compound & space group & case & functional & remark & result & expt. \\
\hline
Cl$_{6}$GeMnTl$_{2}$ & No. 148 & - & HSE06 & not the ground state; doubtful: it includes the strain energy of another functional's geometry & formation enthalpy -1.14 eV per atom & - \\
As$_{3}$GaIn$_{4}$P$_{2}$ & No. 1 & Sn at the P position (next to 1 Ga and 3 In), 1 in every 6 substituted & PBEsol+D3(BJ) & doubtful: it includes the strain energy of another functional's geometry & ΔE$_{sub}$ 1.40 eV & - \\
Au5Ag4 & I4/mmm & - & LDA & - & D(E) averaged from about 0.4 eV below to about 0.4 eV above E$_{F}$ 0.282 states/eV per atom & - \\
(0 1 0) CNbV$_{2}$ surface & No. 63 & d$_{slab}$ = 8.8 Å & optB88-vdW & - & workfunction 4.05 eV & - \\
AlMgPt & No. 62 & neutral vacancy on the Pt sublattice, 24-atom supercell, referenced to the pure elements & PBEsol & - & E$_{form}$ 2.93 eV & - \\
Nb$_{3}$Ta$_{2}$Te$_{4}$ & No. 8 & - & PBEsol & - & transverse wave speed c$_{T}$ in a polycrystalline solid 2.129 km s⁻¹; θ$_{D}$^el 256.2 K & - \\
(1 0 0) BO$_{2}$SeY surface & No. 36 & d$_{slab}$ = 11.2 Å & LDA & - & valence band maximum below the vacuum level 5.37 eV & - \\
As$_{2}$B$_{5}$P$_{2}$Sb & No. 44 & C at the B position (next to 2 As and 2 Sb), 1 in every 25 substituted & PBEsol & doubtful & ΔE$_{sub}$ 2.22 eV & - \\
Li2CaI4 & C2/m & (010) surface, 11.4 Å film & HISS+SOC & - & computed band-gap energy 4.54 eV & - \\
Pt$_{6}$ScY$_{5}$ & No. 12 & - & OFR2 & - & D(E) averaged from about 0.4 eV below to about 0.4 eV above E$_{F}$ 0.570 states/eV per atom & - \\
(1 0 0) α-vanadium pentoxide surface & - & d$_{slab}$ = 8.8 Å & vdW-DF3-opt2 & - & electron affinity (EA) 5.90 eV & V2O5 (Pmmn): electron affinity 6.46 eV \\
CoI$_{12}$Y$_{7}$ & No. 148 & neutral vacancy on the I sublattice (site 1 of 2), 40-atom supercell, referenced to the pure elements & PBEsol & doubtful & E$_{form}$ 3.27 eV & - \\
AgAu$_{6}$ & No. 123 & Ni at the Au position (12-fold site), 1 in every 24 substituted & optB86b-vdW & - & D(E) averaged from about 0.4 eV below to about 0.4 eV above E$_{F}$ 0.386 states/eV per atom & - \\
Ag$_{2}$Au$_{6}$Zn$_{3}$ & No. 12 & Hg at the Ag position, 1 in every 6 substituted & PBEsol & - & ΔE$_{sub}$ 0.29 eV & - \\
GeNi$_{3}$Si$_{2}$ & - & thin film exposing the (001) face, thickness ≈ 8 Å, indexed as {101} in the underlying tetragonal cell & LDA & - & workfunction 4.93 eV & - \\
Cu$_{2}$LiP$_{2}$Y & No. 164 & - & PET-OMAD-S (machine-learned potential) & - & formation enthalpy -0.86 eV per atom & - \\
Sr2PbO4-type cadmium stannate & - & Co at the Cd position, 1 in every 8 substituted & GW (G₀W₀@r2SCAN) & doubtful & computed width of the largest electronic gap close to E$_{F}$ 0.654 eV & - \\
MoSe$_{8}$Ta$_{2}$W & No. 1 & S at the Se position (site 7 of 8), 1 in every 16 substituted & r2SCAN+rVV10 & doubtful: the cells may differ in a second way, such as a distortion that only some of them made, so their differences needn't come from the stated change & D(E) averaged from about 0.4 eV below to about 0.4 eV above E$_{F}$ 0.386 states/eV per atom & - \\
CaIn$_{5}$O$_{8}$ & No. 216 & neutral vacancy on the O sublattice (next to 1 Ca and 3 In), 56-atom supercell & r²SCAN & - & average outward breathing displacement of the defect's nearest neighbours -0.080 Å; displacement d$_{max}$ of the most displaced host atom 0.090 Å & - \\
Sc2Hf2Co3 & R-3m & - & PET-OMat-S (machine-learned potential) & - & formation enthalpy -0.30 eV per atom & - \\
(11$\bar{2}$0) Cl$_{6}$KMgSb surface & No. 149 & d$_{slab}$ = 6.7 Å & HISS & - & computed band-gap energy 5.28 eV & - \\
Ni3C & R-3c & N substituting for C, 1 in 8 & PBEsol & - & D(E) averaged from about 0.4 eV below to about 0.4 eV above E$_{F}$ 0.636 states/eV per atom & - \\
Fe$_{3}$Sc & No. 166 & - & r²SCAN & - & D(E) averaged from about 0.4 eV below to about 0.4 eV above E$_{F}$ 0.743 states/eV per atom; DOS spin polarization near E$_{F}$ -51.96 %; highest spin magnetic moment among all atomic sites 2.630 μB & - \\
BeS$_{2}$Zn & No. 33 & neutral vacancy on the Be sublattice, 32-atom supercell & r²SCAN & - & total spin magnetic moment of the cell 1.904 μB; highest spin magnetic moment among all atomic sites 0.244 μB & - \\
Hf6Al2N & Fm-3m & - & PET-OMat-S (machine-learned potential) & - & formation enthalpy -0.59 eV per atom & - \\
GeMg$_{4}$O$_{8}$Si & No. 26 & - & rigid-ion Morse (force field) & - & Voigt–Reuss–Hill shear modulus 54.76 GPa; E$_{VRH}$ 142.1 GPa; largest normal-mode wavenumber at the simulation cell's Brillouin-zone center 904.0 cm^-1; enthalpy of mixing ΔH$_{mix}$ from the Pnma end members Mg$_{2}$SiO$_{4}$ and Mg$_{2}$GeO$_{4}$ 4.219 meV atom⁻¹; Poisson's ratio ν$_{H}$ in the Hill approximation 0.297; v$_{L}$ (polycrystal) 7.311 km s⁻¹ & - \\
Zr6PtIn & Pm-3 & - & PBEsol & - & D(E) averaged from about 0.4 eV below to about 0.4 eV above E$_{F}$ 1.030 states/eV per atom & - \\
AuPS2 & Pm & sheet, 1 layer & LDA & - & cleaving energy 0.27 J/m2 & - \\
(11$\bar{2}$0) Au$_{3}$Sb$_{2}$ surface & No. 164 & d$_{slab}$ = 9.9 Å & PBEsol & - & workfunction 4.58 eV & - \\
La$_{2}$Sn$_{2}$Sr & No. 127 & - & r2SCAN+SOC & - & D(E) averaged from about 0.2 eV below to about 0.2 eV above E$_{F}$ 0.535 states/eV per atom & - \\
MgO$_{3}$V & No. 63 & In at the Mg position, 1 in every 6 substituted & PBEsol & - & ΔE$_{sub}$ 4.41 eV & - \\
AgF$_{6}$Ru & No. 163 & O at the F position, doped with 8.33% oxygen & HSE06 & - & computed energy separation between the highest filled and lowest empty states 1.951 eV; total spin magnetic moment of the cell 3 μB; highest spin magnetic moment among all atomic sites 1.888 μB & - \\